With SOGGA, we obtain for Al₂GaP₃ (space group I4̄m2) (ε_[001] = +1.2%, uniaxial) a volume of 20 A^3/atom. With PBEsol, we obtain for YCu2GeSi (space group I4mm) a DOS within ~0.2 eV of EF of 0.232 states/eV per atom, a G_VRH of 70.25 GPa, a Young's modulus (Voigt–Reuss–Hill average) of 176.7 GPa, an elastic constant C11 of 208.6 GPa, an elastic constant C12 of 57.05 GPa and an elastic constant C13 of 90.04 GPa.